According to r²SCAN, Ag7SeS2F2 (space group Imm2, #44) has a shortest Ag–F bond length of 2.34 Å, a shortest Ag–S bond length of 2.44 Å and a shortest Ag–Se bond length of 2.52 Å. At the r2SCAN+U level, NaMn(AsO4)(CO3) (space group P2_1, #4) shows a shortest C–O bond length of 1.22 Å, a shortest As–O bond length of 1.67 Å, a shortest Mn–O bond length of 1.86 Å and a shortest Na–O bond length of 2.26 Å. According to r²SCAN, Li3CaCoN3 (space group R-3, #148) has a shortest Co–N bond length of 1.79 Å, a shortest Li–N bond length of 1.99 Å and a shortest Ca–N bond length of 2.49 Å. According to r2SCAN+rVV10, Rb3K3MgI8 (space group R-3m) has a shortest Mg–I bond length of 2.99 Å, a shortest K–I bond length of 3.47 Å and a shortest Rb–I bond length of 3.59 Å. At the r2SCAN+rVV10 level, ZnNiTe (space group R3m, #160) shows a shortest Zn–Ni bond length of 2.38 Å and a shortest Ni–Te bond length of 2.50 Å. According to r²SCAN, CaIn12Sn6 (space group R-3, #148) has a shortest In–Sn bond length of 3.00 Å, a NN In–In separation of 3.02 Å and a shortest Ca–Sn bond length of 3.23 Å. At the r²SCAN level, RbGd(SO4)2·H2O (space group P2_1/c, #14) shows a shortest H–O bond length of 0.97 Å, a shortest S–O bond length of 1.46 Å, a shortest Gd–O bond length of 2.33 Å and a shortest Rb–O bond length of 2.83 Å. According to r²SCAN, Ti8Rh7Al15 (space group Imm2) has a shortest Rh–Al bond length of 2.48 Å, a shortest Ti–Rh bond length of 2.54 Å and a shortest Ti–Al bond length of 2.58 Å. According to r²SCAN, La3Au7Si4 (space group C2/m) has a shortest Au–Si bond length of 2.54 Å and a shortest La–Si bond length of 3.13 Å. According to r2SCAN+rVV10, CuIn5Se8 (space group C2, #5) has a shortest Cu–Se bond length of 2.42 Å and a shortest In–Se bond length of 2.57 Å. According to r2SCAN+rVV10, RbAcTiSe4 (space group P2_1/m, #11) has a shortest Ti–Se bond length of 2.36 Å, a shortest Ac–Se bond length of 3.13 Å and a shortest Rb–Se bond length of 3.47 Å. At the r²SCAN level, Ti5RhZn4 (space group P4/mmm, #123) shows a shortest Ti–Rh bond length of 2.67 Å and a shortest Ti–Zn bond length of 2.70 Å. According to r²SCAN, RbAg2F3 (space group Pmmn, #59) has a shortest Ag–F bond length of 2.32 Å and a shortest Rb–F bond length of 2.84 Å. At the r²SCAN level, BaMg5Pd2 (space group Immm) shows a shortest Mg–Pd bond length of 2.60 Å and a shortest Ba–Pd bond length of 3.49 Å. According to r²SCAN, Ca2Pd4Zn3 (space group Cmce, #64) has a shortest Pd–Zn bond length of 2.53 Å and a shortest Ca–Pd bond length of 2.96 Å. According to r²SCAN, Hf2Zr4Ga3C3 (space group C2/c, #15) has a shortest Hf–C bond length of 2.26 Å, a shortest Zr–C bond length of 2.30 Å and a shortest Hf–Ga bond length of 2.92 Å.